Calculated properties

compound	space group	functional	ρλ product along the least favorable axis [×10⁻¹⁶ Ω m²]
orthorhombic BaLaAg5Al5	Pmmm	r2SCAN meta-GGA	17.5
tetragonal Sr2AgZn4Si3	P-4m2	r2SCAN meta-GGA	45.7